We ran rev-vdW-DF2//r²SCAN+rVV10 on an inhibitor layer of (dimethylamino)trimethylsilane (bound by SiMe3(NMe2) → SiC4H12N* + CH3*) on bare amorphous Al₂O₃ surface (1.11 nm² cell) (remark: r2SCAN+rVV10 missed its lab check on layers' densities and losses; one more molecule would fit; one patch of a glass that a learned potential made) and found that its differential reaction energy per molecule between coverages of 0 and 0.9 nm⁻² is -2.39 eV and its differential reaction energy per molecule between coverages of 0.9 and 1.8 nm⁻² is -0.61 eV. We ran optB88-vdW on rev-vdW-DF2 geometries on an ordered monolayer of the amine C8H19N (R-NH2 → RNH2*, R = octyl) on bare Cu(111) substrate (remark: not checked against measurements; a small difference, which magnifies errors; at one density or more, not every molecule is bonded to the surface) and found that its ΔE per added molecule (4.55 → 5.21 molecules/nm², ΔE < 0 favorable) is -1.5 eV. When an inhibitor layer of HCOOH (bound by HCOOH → CHO2* + ½ H2) on clean tungsten (110) surface (1.48 nm² cell) is calculated with RPBE//r²SCAN+rVV10 (remark: r2SCAN+rVV10 missed its lab check on layers' densities and losses), the differential reaction energy per molecule between coverages of 4.7 and 6.1 nm⁻² is -1.48 eV and the differential reaction energy per molecule between coverages of 6.1 and 6.7 nm⁻² is -0.58 eV. When an inhibitor layer of methanesulfonic acid (bound by MeSO3H + OH* → CH3SO3* + H2O) on amorphous HfO₂ surface bearing 6.7 OH groups per nm² (1.19 nm² cell) is calculated with r²SCAN+rVV10 (remark: this method missed its lab check on layers' densities and losses; one patch of a glass that a learned potential made), the differential reaction energy per molecule between coverages of 0 and 0.8 nm⁻² is -1.36 eV, the differential reaction energy per molecule between coverages of 0.8 and 1.7 nm⁻² is -1.14 eV, the differential reaction energy per molecule between coverages of 1.7 and 2.5 nm⁻² is -1.19 eV, the differential reaction energy per molecule between coverages of 2.5 and 3.3 nm⁻² is -0.87 eV, the differential reaction energy per molecule between coverages of 3.3 and 4.2 nm⁻² is -0.42 eV and the differential reaction energy per molecule between coverages of 4.2 and 5 nm⁻² is 0.07 eV. We ran r²SCAN+rVV10 on an inhibitor layer of HCOOH (bound by HCOOH → CHO2* + ½ H2) on clean molybdenum (110) surface (1.54 nm² cell) (remark: this method missed its lab check on layers' densities and losses) and found that its differential reaction energy per molecule between coverages of 5.2 and 6.5 nm⁻² is -2.05 eV. We ran HSE06-D3(BJ)//r²SCAN+rVV10 on an inhibitor layer of ethanol (bound by EtOH + OH* → C2H5O* + H2O) on amorphous SiO₂ surface bearing 4.1 OH groups per nm² (1.45 nm² cell) (remark: r2SCAN+rVV10 missed its lab check on layers' densities and losses; one patch of a glass that a learned potential made; the slab has a lower form; this layer may not form) and found that its differential reaction energy per molecule between coverages of 0 and 0.7 nm⁻² is -0.23 eV, its differential reaction energy per molecule between coverages of 0.7 and 1.4 nm⁻² is -0.19 eV, its differential reaction energy per molecule between coverages of 1.4 and 2.1 nm⁻² is -0.14 eV, its differential reaction energy per molecule between coverages of 2.1 and 2.8 nm⁻² is -0.04 eV, its differential reaction energy per molecule between coverages of 2.8 and 3.4 nm⁻² is 0.00 eV and its differential reaction energy per molecule between coverages of 3.4 and 4.1 nm⁻² is 0.39 eV.